{"compound": "Sc3CrO6", "space_group": "R-3, rhombohedral", "method": "r²SCAN+rVV10", "Cr spin magnetic moment m_s [μ_B]": 2.42}
{"compound": "Cr23C6", "space_group": "Fm-3m, cubic", "method": "optB86b-vdW", "Cr spin magnetic moment m_s [μ_B]": 0.00}
{"compound": "A15 Cr3Ga", "space_group": "Pm-3n", "method": "HSE", "Cr spin magnetic moment m_s [μ_B]": 3.47}
{"compound": "Cr2N", "space_group": "P-31m", "method": "HSE06+D3", "Cr spin magnetic moment m_s [μ_B]": 2.50}